First-principles data

Compound; System; Method; Remark; As 3d5/2 core ionization energy (relative to the vacuum level of the surface with no adsorbate, calibrated using one experimental peak) [eV]
clean InAs(110) slab; "surface As atom (bonded to H and 3 In; 0.4 Å below the adsorbate-free surface's top heavy atom) beside the adsorbed product of the step H2S → SH* + H* (H2S dissociates at a bond to H), adsorbed at an areal density of 0.64/nm²"; r2SCAN ΔSCF on r2SCAN+rVV10 geometries; "its lab check passed, but had no case like this; its calibration, in a metal, may not carry over; the product may have lower forms"; 45.96
adsorbate-free (100) surface of Si0.5Ge0.5 with p(2×2)-ordered tilted dimers; As atom (bonded to 3 H, and to Si of the surface) of intact adsorbed AsH3, adsorbed at an areal density of 0.82/nm²; r2SCAN ΔSCF on r2SCAN+rVV10 geometries; "its lab check passed, but had no case like this; one random arrangement of the alloy; its calibration, in a metal, may not carry over; at best metastable, as a reacted form is lower"; 48.49
amorphous Al2O3 with 7.2 F per nm²; As atom (bonded to 3 H, and to Al of the surface) of intact adsorbed AsH3, coverage 0.90 per nm²; HSE06 ΔSCF on r2SCAN+rVV10 geometries; "its lab check passed, but had no case like this; one small patch, and a learned potential made the glass; the surface is metastable, as it has a lower form; its calibration, in a metal, may not carry over"; 50.14
clean GaAs(110) slab; "surface As atom (bonded to 3 Ga, and to Si of the adsorbate; 0.3 Å below the adsorbate-free surface's top heavy atom) beside the adsorbed product of the step Si2Cl6 → SiCl3* + SiCl3* (SiCl3 = trichlorosilyl), adsorbed at an areal density of 0.74/nm²"; HSE06 ΔSCF on r2SCAN+rVV10 geometries; "its lab check passed, but had no case like this; its calibration, in a metal, may not carry over; the product may have lower forms"; 46.50